Calculated properties

Compound & Symmetry & Theory & Bulk modulus [GPa] \\
\hline
K$_{2}$AlF$_{5}$·H$_{2}$O & Cmcm & DFT (r2SCAN) & 27 \\
MnNi$_{6}$Zn & P$\bar{6}$m2 & DFT (r2SCAN) & 185 \\
TaVW & Imma & DFT (r2SCAN) & 244 \\
CuAuF5 & P-1 & DFT (r2SCAN) & 41 \\